Calculated properties

As dangling bond (backed by three Ga) near the interface of HfO2 on GaAs(110), 1.3 Å into the GaAs from interface 1, the upper (110) face of GaAs against HfO2, total charge 0, reaction: As• + H2 → As-H + H
functional: RPBE
remark: one path at one site in one model; the released atom ends up bonded, not free; an end point may not be fully relaxed; not checked against measurements
energy of the final state relative to the neutral passivated site alone and a free H atom: -0.67 eV